crystal, symmetry, functional, formation energy [eV per atom]
HfZrTiNi2Pd2As4, Pm, r²SCAN, -0.8
BiMnInO6, P-31c, r²SCAN+U, -1.5